First-principles data

Formula & Space group & System & Method & Mean distance to the closest neighbouring atom [Å] & Film thickness measured between the outermost atomic centers [Å] & Minimum interatomic distance [Å] \\
\hline
Hf3Cu & P4/mmm & (110) surface, 8.8 Å film & DFT-r2SCAN & 2.760 & 6.561 & 2.661 \\